| formula | symmetry | case | method | nearest-neighbour Ir–Se distance, charge state -1 [Å] | Ir displacement from the ideal lattice site, charge state -1 [Å] |
|---|---|---|---|---|---|
| Zn7MgSe8 | F-43m | Ir atom occupying a Zn lattice site (Ir_{Zn}), chemically ordered alloy, 4b site, 4 Se neighbors, mean bond length 2.47 Å | hybrid DFT (HSE06) | 2.45 | 0.26 |